Computed values

TaCl4 in C2/m, electrons
functional: HSE06 + SOC
Seebeck coefficient at 300 K (doping 1e+18 per cm³): -626 μV/K
Seebeck coefficient at 300 K (doping 1e+19 per cm³): -428 μV/K
Seebeck coefficient at 300 K (doping 1e+20 per cm³): -236 μV/K
Seebeck coefficient at 300 K (doping 1e+21 per cm³): -77 μV/K

cubic dysprosium sesquioxide, conduction electrons
functional: r2SCAN + SOC
Seebeck coefficient at 300 K (doping 1e+18 per cm³): -403 μV/K
Seebeck coefficient at 300 K (doping 1e+19 per cm³): -212 μV/K
Seebeck coefficient at 300 K (doping 1e+20 per cm³): -68 μV/K